ScCo2 (P63/mmc), (10-10) surface plane, 4.1 Å thick layer by HSE06 → spin polarization around the Fermi energy 40.93 %, highest spin magnetic moment among all atomic sites 1.983 μB
Hf4Zr3C7 (Cm), B_C center (site 4 of 7), 1-in-21 replacement by HSE06 (remark: doubtful: it includes the strain energy of another functional's geometry) → substitution energy 1.37 eV